orthorhombic indium titanium oxide (In<sub>2</sub>TiO<sub>5</sub>) (Pnma)
functional: r²SCAN+rVV10
formation energy: -2.4 eV atom⁻¹

cubic Mo-Fe-Sn compound MoFeSn (F-43m)
functional: r²SCAN
D<sub>calc</sub>: 9.00 g cm⁻³
energy relative to competing phases: 228 meV atom⁻¹
atomization energy per atom: 4.29 eV atom⁻¹